At the ωB97M-V/SMD//B3LYP-D4 with 12 explicit outer waters level, MoO3(C2H3O2)(C2H4O2)⁻ (aq) (octahedral, singlet, ligand bound by 3 carboxyl O, protonated at carboxyl O; ligand, in any protonation state: acetate) shows a total intrinsic atomic orbital charge on the outer waters of -0.36 e. According to ωB97M-V/SMD//B3LYP-D4 with 12 explicit outer waters, the uncharged aqueous species [B(C6H6O7)(OH)(H2O)] (tetrahedral, singlet, ligand bound by 1 alcohol O and 1 carboxyl O, protonated at carboxyl O ×2; ligand, in any protonation state: citrate) has a total intrinsic atomic orbital charge on the outer waters of 0.23 e. According to ωB97M-V/SMD//B3LYP-D4 with 12 explicit outer waters, aqueous [Pd(C5H7O2)(H2O)2]⁺ (square planar, singlet, ligand bound by 2 carbonyl O; ligand, in any protonation state: acetylacetonate) has a total intrinsic atomic orbital charge on the outer waters of 0.28 e. According to ωB97M-V/SMD//B3LYP-D4 with 12 explicit outer waters, the aqueous species Cd(NH2OH)2(H2O)5²⁺ (pentagonal bipyramidal, singlet, ligand bound by 1 O on N and 1 amine N, protonated at O on N and amine N; ligand, in any protonation state: hydroxylamine) has a total intrinsic atomic orbital charge on the outer waters of 0.42 e. At the ωB97M-V/SMD//B3LYP-D4 with 12 explicit outer waters level, the uncharged aqueous species [Ce(C6H4O2)(OH)(H2O)4] (pentagonal bipyramidal, doublet, ligand bound by 2 phenolic O; ligand, in any protonation state: catecholate) shows a total intrinsic atomic orbital charge on the outer waters of -0.19 e. According to ωB97M-V/SMD//B3LYP-D4 with 12 explicit outer waters, the [TiOCl2(OH)2(H2O)]²⁻ dianion in the aqueous phase (octahedral, singlet) (remark: a species often fell apart among outer waters) has a total intrinsic atomic orbital charge on the outer waters of -0.36 e. According to ωB97M-V/SMD//B3LYP-D4 with 12 explicit outer waters, Ni(SO4)(OH)(H2O)4⁻ (aq) (octahedral, triplet, ligand bound by 1 sulfuryl O; ligand, in any protonation state: sulfate) has a total intrinsic atomic orbital charge on the outer waters of -0.30 e. At the ωB97M-V/SMD//B3LYP-D4 with 12 explicit outer waters level, the aqueous species Y(NH3)(OH)(H2O)6²⁺ (dodecahedral, singlet) shows a total intrinsic atomic orbital charge on the outer waters of 0.38 e.